optB88-vdW//r2SCAN+rVV10 gives the reaction [C4H7O]* + Ru(EtCp)(dmpd) → dmpd* + [C4H7O]Ru(EtCp)* (Ru(EtCp)(dmpd) = (2,4-dimethylpentadienyl)(ethylcyclopentadienyl)ruthenium) at a full inhibitor layer of butanal (bound by butanal → C4H7O* + ½ H2; 3.8 per nm²) on clean (0001) surface of ruthenium (1.57 nm² cell) (remark: not checked against measurements; from a constrained structure, not a true saddle) an apparent activation energy relative to the separated reactants of 4.55 eV and a barrier height measured from the adsorbed state of 5.40 eV.
optB88-vdW//r2SCAN+rVV10 predicts that the reaction O-H* + HfCl4 → O-HfCl3* + HCl at a full inhibitor layer of 2,2,6,6-tetramethyl-3,5-heptanedione (enol) (bound by Hthd + OH* → C11H19O2* + H2O; 1.7 per nm²) on amorphous HfO₂ with 6.7 OH/nm² (1.19 nm² cell) (remark: not checked against measurements; a surface atom is drawn up, over an unknown barrier; an unconfirmed saddle; one patch of a glass that a learned potential made) has an apparent activation energy relative to the separated reactants of 0.38 eV, a barrier height measured from the adsorbed state of 0.97 eV and a TS energy on the inhibited surface relative to that on the uninhibited surface, each at its best site of 1.87 eV.
r2SCAN+rVV10 gives the reaction N-H* + RuO4 → N-RuO3(OH)* on a-Si₃N₄ slab terminated by NH₂ (4.3 nm⁻²) and NH (4.3 nm⁻²) (1.16 nm² cell) (remark: this method missed its lab check on barriers; a lower path may exist; a spin crossing wasn't calculated; its edge-sharing tetrahedra may be unusually reactive; one patch of a glass that a learned potential made; the slab has a lower form) an apparent activation energy relative to the separated reactants of 0.21 eV.
optB88-vdW//r2SCAN+rVV10 gives the reaction O-[C3H9Si]* + MoO2Cl2 → O-MoOCl2(O[C3H9Si])* at a full inhibitor layer of hexamethyldisilazane (bound by SiMe3(NHSiMe3) + H* → SiC3H9* + SiC3H11N; 2.8 per nm²) on amorphous SiO₂ with 4.1 OH/nm² (1.45 nm² cell) (remark: not checked against measurements; one patch of a glass that a learned potential made; the slab has a lower form) an apparent activation energy relative to the separated reactants of 0.95 eV, a barrier height measured from the adsorbed state of 1.50 eV and a reaction energy from the separated reactants to the adsorbed products of -0.41 eV.
r2SCAN+rVV10 predicts that the reaction HfCp(NMe2)3 → C11H22HfN3* + H* (by C-H scission; HfCp(NMe2)3 = (cyclopentadienyl)tris(dimethylamido)hafnium) at a full inhibitor layer of butanethiol (bound by BuSH → C4H9* + S* + ½ H2; 2.7 per nm²), less one molecule per cell, on bare W(110) (1.48 nm² cell) (remark: not checked against measurements; an unconfirmed saddle) has an apparent activation energy relative to the separated reactants of -0.91 eV, a barrier height measured from the adsorbed state of 0.40 eV and a TS energy on the inhibited surface relative to that on the uninhibited surface, each at its best site of 2.30 eV.
ωB97M-V//r2SCAN+rVV10 gives the reaction O-H* + HfCp(OMe)3 → O-Hf(OMe)3* + CpH (HfCp(OMe)3 = (cyclopentadienyl)trimethoxohafnium) on hydroxylated m-ZrO₂(1̄11) with 4.5 × 10¹⁴ bridging OH/cm² (1.33 nm² cell) (remark: r2SCAN+rVV10 missed its lab check on barriers) an apparent activation energy relative to the separated reactants of -2.61 eV.
optB88-vdW//r2SCAN+rVV10 gives the reaction Ru(tmm)(CO)3 → Ru(tmm)(CO)2* + CO* (Ru(tmm)(CO)3 = tricarbonyl(trimethylenemethane)ruthenium) at a full inhibitor layer of aniline (bound by aniline → C6H6N* + H*; 2.7 per nm²), less one molecule per cell, on adsorbate-free (010) face of NiSi (Miller indices referred to the Pnma cell with b shortest) (1.13 nm² cell) (remark: not checked against measurements; other bonds change too; the slab has a lower form; the top may be a constrained point on the way into the layer) an apparent activation energy relative to the separated reactants of -0.09 eV and a TS energy on the inhibited surface relative to that on the uninhibited surface, each at its best site of 1.05 eV.
HSE06-D3(BJ)//r2SCAN+rVV10 predicts that the reaction [C4H10O3Si]H* + MoO2Cl2 → [C4H10O3Si]MoO2Cl* + HCl at a full inhibitor layer of butyltrihydroxysilane (bound by Si(nBu)(OH)3 + OH* → SiC4H11O3* + H2O; 3.6 per nm²) on amorphous Al₂O₃ with 7.2 OH/nm² (1.11 nm² cell) (remark: not checked against measurements; an unconfirmed saddle; one patch of a glass that a learned potential made; the slab has a lower form) has an apparent activation energy relative to the separated reactants of 0.10 eV and a barrier height measured from the adsorbed state of 0.87 eV.